Simulation summary

chiolite Na5Al3F14 was studied in r2SCAN meta-GGA, where its bandgap pressure coefficient α_P equals 106 meV/GPa, its calculated band-gap deformation potential dE_g/d ln V equals -5.63 eV, its calculated direct-gap volume deformation potential a_V equals -5.60 eV and its modulus of hydrostatic compression equals 52.9 GPa.

Ba2CaAs2 (P21/c) was studied in r²SCAN+rVV10, where its bandgap pressure coefficient α_P equals -4.1 meV/GPa, its calculated band-gap deformation potential dE_g/d ln V equals 0.14 eV, its calculated direct-gap volume deformation potential a_V equals -0.12 eV and its modulus of hydrostatic compression equals 33.3 GPa.

C6H6AgNO3S (P21/c) was studied in r²SCAN+rVV10, where its bandgap pressure coefficient α_P equals -77.4 meV/GPa, its calculated band-gap deformation potential dE_g/d ln V equals 1.98 eV, its calculated direct-gap volume deformation potential a_V equals 1.95 eV and its modulus of hydrostatic compression equals 25.6 GPa.

Within r²SCAN+rVV10, Ca2AsI (R-3m) is found to have a bandgap pressure coefficient α_P of -84.3 meV/GPa, a calculated band-gap deformation potential dE_g/d ln V of 2.97 eV, a calculated direct-gap volume deformation potential a_V of 2.54 eV and a modulus of hydrostatic compression of 35.2 GPa.

Within r2SCAN meta-GGA, barium zinc orthosilicate (P63) is found to have a bandgap pressure coefficient α_P of 42.0 meV/GPa, a calculated band-gap deformation potential dE_g/d ln V of -3.48 eV, a calculated direct-gap volume deformation potential a_V of -3.53 eV and a modulus of hydrostatic compression of 82.8 GPa.

phosphorus (Amm2) was studied in r²SCAN+rVV10, where its bandgap pressure coefficient α_P equals -263 meV/GPa, its calculated band-gap deformation potential dE_g/d ln V equals 4.34 eV, its calculated direct-gap volume deformation potential a_V equals 2.08 eV and its modulus of hydrostatic compression equals 16.5 GPa. As measured, P (red) has a bulk modulus of 10.9 GPa (298 K).

platinum tetrafluoride (Fdd2) was studied in r2SCAN meta-GGA, where its bandgap pressure coefficient α_P equals 23.8 meV/GPa, its calculated band-gap deformation potential dE_g/d ln V equals -0.86 eV, its calculated direct-gap volume deformation potential a_V equals -0.95 eV and its modulus of hydrostatic compression equals 35.9 GPa.

Within r2SCAN meta-GGA, ZrH2Te (R3m) is found to have a bandgap pressure coefficient α_P of -18.2 meV/GPa, a calculated band-gap deformation potential dE_g/d ln V of 1.62 eV, a calculated direct-gap volume deformation potential a_V of 0.59 eV and a modulus of hydrostatic compression of 88.8 GPa.

strontium peroxide (Immm) was studied in r2SCAN meta-GGA, where its bandgap pressure coefficient α_P equals 20.4 meV/GPa, its calculated band-gap deformation potential dE_g/d ln V equals -1.68 eV, its calculated direct-gap volume deformation potential a_V equals -1.11 eV and its modulus of hydrostatic compression equals 82.1 GPa.

C4H10N4O6 (P21/c) was studied in r²SCAN+rVV10, where its bandgap pressure coefficient α_P equals -32.3 meV/GPa, its calculated band-gap deformation potential dE_g/d ln V equals 0.55 eV, its calculated direct-gap volume deformation potential a_V equals 0.55 eV and its modulus of hydrostatic compression equals 16.9 GPa.

Na2SrMg(PO4)2 (C2/c) was studied in r2SCAN meta-GGA, where its bandgap pressure coefficient α_P equals 74.5 meV/GPa, its calculated band-gap deformation potential dE_g/d ln V equals -6.62 eV, its calculated direct-gap volume deformation potential a_V equals -6.49 eV and its modulus of hydrostatic compression equals 88.8 GPa.

Within r²SCAN+rVV10, zinc indium sulfide (R3m) is found to have a bandgap pressure coefficient α_P of 73.8 meV/GPa, a calculated band-gap deformation potential dE_g/d ln V of -3.67 eV, a calculated direct-gap volume deformation potential a_V of -3.67 eV and a modulus of hydrostatic compression of 49.6 GPa.

Ba5Au2O8 (I4/mmm) was studied in r2SCAN meta-GGA, where its bandgap pressure coefficient α_P equals -5.0 meV/GPa, its calculated band-gap deformation potential dE_g/d ln V equals 0.44 eV, its calculated direct-gap volume deformation potential a_V equals 0.44 eV and its modulus of hydrostatic compression equals 89.0 GPa.

Within r2SCAN meta-GGA, Mg2(SeO3)F2 (Pnma) is found to have a bandgap pressure coefficient α_P of 12.3 meV/GPa, a calculated band-gap deformation potential dE_g/d ln V of -0.94 eV, a calculated direct-gap volume deformation potential a_V of -0.97 eV and a modulus of hydrostatic compression of 76.6 GPa.

Sr2OTe (P4/nmm) was studied in r²SCAN+rVV10, where its bandgap pressure coefficient α_P equals -49.9 meV/GPa, its calculated band-gap deformation potential dE_g/d ln V equals 2.45 eV, its calculated direct-gap volume deformation potential a_V equals 2.45 eV and its modulus of hydrostatic compression equals 49.1 GPa.

Ag2VF7 (C2/c) was studied in r2SCAN meta-GGA, where its bandgap pressure coefficient α_P equals -47.9 meV/GPa, its calculated band-gap deformation potential dE_g/d ln V equals 1.40 eV, its calculated direct-gap volume deformation potential a_V equals 1.40 eV and its modulus of hydrostatic compression equals 29.1 GPa.